With r2SCAN meta-GGA, we obtain for the (11-20) surface of hexagonal Mn2AsSb in P-6m2 (7.5 Å film) a surface energy per unit area of 0.86 J m-2.
Calculations on orthorhombic AlCu4Ca2Ge3 in C222 with DFT (PBEsol) yield an electronic density of states near the Fermi level (within about 0.4 eV) of 0.385 states/eV per atom.
With rev-vdW-DF2, we obtain for a neutral vacant Sn site (site 2 of 2) in triclinic SnCdSe2 in P-1 (24-atom cell, from the pure elements) (remark: doubtful: it includes the strain energy of another functional's geometry) an energy of formation of 0.90 eV.
With HSE06+D3(BJ), we obtain for a sheet of HfSnPtSe6 in R3 (2 layers) an electron affinity of 4.67 eV.
With r2SCAN meta-GGA, we obtain for monoclinic AlAg2 in Cm an a-axis length of 10.40 Å, a unit cell dimension b of 2.914 Å and a cell parameter along the c axis of 6.743 Å.
With r2SCAN meta-GGA, we obtain for orthorhombic RuNb3 in Cmcm a volume per atom of 16.7 Å³ per atom.
With DFT (PBEsol), we obtain for a neutral vacant Ni site in tetragonal NiRh2ScB in P4/mmm (30-atom cell, from the pure elements) an energy of formation of 1.11 eV.
Calculations on a neutral vacant Mg site (next to 12 Mg) in tetragonal AlMg7 in I4/mmm (40-atom cell, Al-rich) with OFR2 (remark: doubtful: it includes the strain energy of another functional's geometry) yield an energy of formation of 0.81 eV.
With EAM (force field), we obtain for tetragonal AlAu2Ti5 in I4/mmm a volume per atom of 17.9 Å³ per atom.
With HSE06 hybrid DFT, we obtain for trigonal In3Sb2 in P-3m1 a calculated band gap of 0.00 eV.
Calculations on the (0001) surface of hexagonal Ir3V in P6_3/mmc (4.3 Å film) with DFT (PBEsol) yield a surface energy per unit area of 2.84 J m-2.
With HISS, we obtain for the (0001) surface of rhombohedral AlAg6 in R-3 (4.7 Å film) (remark: doubtful: it includes the strain energy of another functional's geometry) a surface energy per unit area of 0.83 J m-2.